First-principles data

Formula; System; Functional; Result
gaseous Gd(C13H32N3Si2)(hmds)2 (C13H32N3Si2 has SMILES CC(C)N=C([N-]C(C)C)N([Si](C)(C)C)[Si](C)(C)C); from the crystal with space group P21/c, 4 formula units per primitive cell, hypothetical packing copied from the Ce analogue; rev-vdW-DF2; "permanent dipole moment 3.77 D; average length of the Gd–N bonds 2.311 Å"
gaseous CuC2F3O2, the monomer of Cu4(O2CCF3)4; from the crystal with space group P21/c, 4 formula units per primitive cell, an ordered model of a disordered crystal; rev-vdW-DF2; permanent dipole moment 4.63 D
gaseous CoHBr(CO)3; -; ωB97X-D3(BJ); total dipole moment 3.83 D
gaseous IrH(Me-amd)(CH3)(CO); Me-amd: N,N'-dimethylacetamidinate; ωB97X-D3(BJ); total dipole moment 4.44 D